First-principles data

Compound  Space group  Case  Method  Remark  Surface energy [J/m²]
NaHgAsS4  No. 82  (001) surface  r²SCAN+rVV10  -  0.3
Ge3W2O12  No. 167  (01-15) surface  r2SCAN meta-GGA  -  0.8
TlBiS2 (thallium bismuth sulfide)  No. 166  (10-17) surface  r²SCAN+rVV10  -  0.4
PrWN3 (praseodymium tungsten nitride)  No. 33  (100) surface  r2SCAN meta-GGA  -  1.4
PtBeGe (platinum beryllium germanide)  No. 216  (211) surface  r2SCAN meta-GGA  -  1.1
Mg2SbN  No. 10  (10-1) surface  r2SCAN meta-GGA  perhaps lowered by a distortion  0.5
Pd3P4S2  No. 14  (100) surface  r²SCAN+rVV10  -  0.2
CuTe2  Pa-3  (302) surface  DFT-LDA  perhaps lowered by a distortion  0.5
Si2C  No. 96  (001) surface  r2SCAN meta-GGA  -  1.7
BeMoO4 (beryllium molybdenum oxide)  No. 82  (123) surface  r2SCAN meta-GGA  -  0.4
Rb3AsTe3  No. 15  (101) surface  r²SCAN+rVV10  -  0.3
Hf-Zr-Be compound HfZrBe4  No. 191  (0001) surface  DFT (PBEsol)  -  2.4
Tb2CoGeO6  No. 14  (010) surface  r²SCAN+rVV10  -  1.7
Zn2Sc2O5 (zinc scandium oxide)  No. 160  (11-20) surface  r2SCAN meta-GGA  -  1.1
Be2B2O5  Imm2  (121) surface  r2SCAN meta-GGA  may be polar  1.1
Ba3ZrS5 (barium zirconium sulfide)  No. 123  (001) surface  r²SCAN+rVV10  -  0.5